Simulation summary

Crystal	Symmetry	System	Method	Transverse strain (along [1-10], at 1% tensile strain) [%]	Transverse strain (along [1-10], at 2.5% tensile strain) [%]	Transverse strain (along [1-10], at 5% tensile strain) [%]	Transverse strain (along [1-10], at 7.5% tensile strain) [%]	Transverse strain (along [1-10], at 10% tensile strain) [%]	Transverse strain (along [1-10], at 12.5% tensile strain) [%]
Si	Fd-3m	ordered substitutional alloy with B occupying 1/8 of the Si sites, neutral Si7B cell of symmetry P-43m, in tension along [111], other stresses relaxed	DFT-r2SCAN	-0.3	-0.6	-1.3	-1.8	-2.1	-2.4